DFT results

Formula & Space group & Case & Theory & Remark & Conduction band minimum below the vacuum level [eV] \\
\hline
BiSbSeTe$_2$ & R3m & two-dimensional structure, 2-layer slab & PBE+D3 & doubtful & 4.43 \\